DFT results

compound & space group & case & method & remark & volume [Å³ per atom] \\
\hline
GeHfO$_{3}$ & Pm$\bar{3}$m, cubic & at 9 GPa & DFT (r2SCAN) & - & 13.0 \\
AgZnNbO$_{4}$ & I$\bar{4}$, tetragonal & - & hybrid DFT (HSE06) & - & 16.9 \\
URhGa5 & P4/mmm & - & DFT-PBEsol & - & 17.3 \\
Ge$_{5}$Si$_{10}$C & P3m1, trigonal & - & DFT (r2SCAN) & - & 19.7 \\
Co$_{5}$WSi$_{4}$ & P4/mmm, tetragonal & - & HSE12s & doubtful & 11.3 \\
Sc$_{2}$Ni$_{2}$Zn & Immm, orthorhombic & at 6 GPa & DFT (r2SCAN) & - & 15.0 \\
ZnAl$_{2}$HfN$_{4}$ & I$\bar{4}$2m, tetragonal & - & DFT (LDA) & - & 11.5 \\
Ba$_{3}$SiS$_{4}$O & R3m, rhombohedral & at 2 GPa & PBEsol+SOC & - & 25.8 \\